1. Mg₃BN₃ (space group #176), at 6 GPa: GGA-PBEsol theoretical E_gap 2.23 eV
2. Ca₄Pt₂FeNiN₂ (space group #139): r2SCAN+rVV10 theoretical E_gap 0.00 eV
3. CdI2-type SiS₂: DSH theoretical E_gap 2.66 eV
4. GaAl₂P₂As (space group #156), at 2 GPa: evGW@r2SCAN theoretical E_gap 2.22 eV
5. ordered ZnS₀.₈Te₀.₂ (space group #156), uniaxial ε_[1-100] = -3%, ε⊥ = 0: GGA-PBEsol (remark: doubtful: the gap is so narrow that the bands may be crossed or inverted) theoretical E_gap 0.02 eV
6. LaCoNiAs2 (space group I-4m2), -2% uniaxial strain along [001]: rMS-RPBEl (remark: doubtful: it relaxed to a cell whose proportions differ from the given one's by over 8%) theoretical E_gap 0.00 eV
7. PbHgS2 (space group P3m1): HSE theoretical E_gap 1.29 eV
8. Na₃Ag₃Sb₂ (space group #166): TASK theoretical E_gap 1.13 eV